Calculated properties

Compound	Symmetry	Case	Functional	Remark	Surface energy [J/m2]
Li2CaO	P4/nmm, tetragonal	(112) facet	r²SCAN	perhaps lowered by a distortion	0.59
Ta2VMn3	P-3m1, trigonal	(01-12) facet, without spin polarization	r²SCAN	-	3.28
K6Mg3As4S12	P-43m, cubic	(110) facet	r²SCAN	perhaps lowered by a distortion	0.21
VMn2Co3Ge2P	Amm2, orthorhombic	(102) facet	r²SCAN	-	1.56